Task: estimate the DFT-LDA result for the (010) As4B2GaIn surface (P1, #1) (3.7-Å-thick slab).
Answer: ionization potential 5.28 eV

Q: What does HSE give for the (110) double perovskite Ba2HoO6Ta surface (5.9-Å-thick slab)?
A: The ionization potential is 5.89 eV.

Q: What does HSE give for the (001) surface of K2OsBr6 (C2/m) (11.9 Å film)?
A: The ionization potential is 6.01 eV.

Q: What does MS2 give for the (100) surface of BiVO4 (C2) (12.6 Å film)?
A: The ionization potential is 7.85 eV.

Q: What does mTASK give for a neutral Se vacancy (site 6 of 6) in a sheet of ScBiSb2Se6 (20-atom cell) (remark: doubtful)?
A: The ionization potential is 4.92 eV.

Q: What does r2SCAN+rVV10 give for the (010) AgCoF4 surface (Cmmm, #65) (10.9-Å-thick slab) (remark: not the ground state)?
A: The ionization potential is 7.36 eV.

Task: estimate the GGA-PBEsol result for the (100) surface of Rb2CaCl2I2 (I4/mmm) (10.6 Å film).
Answer: ionization potential 5.62 eV

Task: estimate the HSE result for the (110) α-MnO2 surface (13.7-Å-thick slab) (remark: not the ground state).
Answer: ionization potential 8.52 eV

Task: estimate the r²SCAN result for the (11-20) LiNbO3-type MgO3Sn surface (5.3-Å-thick slab).
Answer: ionization potential 6.66 eV

Task: estimate the HSE result for the (010) Bi2Cs2Pd surface (Cmcm, #63) (22.7-Å-thick slab).
Answer: ionization potential 2.61 eV

Q: What does HISS give for the (0001) Fr2RbSb surface (P63/mmc, #194) (6.0-Å-thick slab) (remark: doubtful: this k-mesh is coarse for a metal)?
A: The ionization potential is 2.07 eV.

Task: estimate the r²SCAN result for the (110) AuBa2P surface (Fm-3m, #225) (11.0-Å-thick slab).
Answer: ionization potential 2.98 eV

Q: What does GGA-PBEsol give for the (010) surface of MgHg2Te3 (Imm2) (6.9 Å film)?
A: The ionization potential is 5.41 eV.

Q: What does HSE12 give for a sheet of S7SeSn2Zr2 (Pm, #6) (2 layers thick) (remark: doubtful)?
A: The ionization potential is 7.30 eV.

Q: What does HISS give for the (11-20) AsGa5NP3 surface (R3m, #160) (3.8-Å-thick slab)?
A: The ionization potential is 6.49 eV.

Q: What does GGA-PBEsol give for the (11-20) BaO6PtTe surface (P312, #149) (5.3-Å-thick slab) (remark: doubtful: the cells may differ in a second way, such as a distortion that only some of them made, so their differences needn't come from the stated change)?
A: The ionization potential is 6.07 eV.